Calculated properties

| formula | space group | functional | net spin moment [μ_B/atom] |
|---|---|---|---|
| Ir6 Mn1 Rh1 | #123 | r²SCAN | 0.0 |